Computed values

[r²SCAN+U shifted to the HSE06 gap] Fe2MgBa2B2P4O18 (P1): n at 589 nm along the indicatrix axis 48° from the crystallographic c axis = 1.69, n (λ = 589 nm, E at 35° to b) = 1.71, index of refraction at 589 nm along a principal axis tilted 32° from a = 1.71
[r²SCAN+rVV10 shifted to the HSE06 gap] AuKI3 (P2_1/c): refractive index at 589 nm for light polarized nearly perpendicular to the ab plane = 1.12, refractive index nb at 589 nm = 2.38, index of refraction at 589 nm along a principal axis tilted 6° from a = 2.51
[r²SCAN+rVV10 shifted to the HSE06 gap] SrAgPaS4 (Imma): refractive index na at 589 nm = 3.41, refractive index nb at 589 nm = 2.84, refractive index at 589 nm for light polarized along c = 3.16
[r²SCAN shifted to the HSE06 gap] Sm3OSF5 (Pm): n at 589 nm along the indicatrix axis 59° from the crystallographic c axis = 1.88, index of refraction at 589 nm along a principal axis tilted 30° from a = 1.90, refractive index nb at 589 nm = 1.97
[r²SCAN shifted to the HSE06 gap] wurtzite-stannite HgCu2SiSe4: refractive index na at 589 nm = 3.23, refractive index nb at 589 nm = 3.22, refractive index at 589 nm for light polarized along c = 3.25
[r²SCAN shifted to the HSE06 gap] La3TiO4Cl5 (Pnma): refractive index na at 589 nm = 1.99, refractive index nb at 589 nm = 2.05, refractive index at 589 nm for light polarized along c = 2.00
[r²SCAN shifted to the HSE06 gap] TiZrO4 (P1): index of refraction at 589 nm for light polarized almost perpendicular to the ac-plane = 2.22, n at 589 nm along the indicatrix axis 28° from the crystallographic c axis = 2.32, index of refraction at 589 nm along a principal axis tilted 30° from a = 2.36
[r²SCAN shifted to the HSE06 gap] SrNdCuSe2S (Cmcm): refractive index na at 589 nm = 2.81, refractive index nb at 589 nm = 2.73, refractive index at 589 nm for light polarized along c = 2.77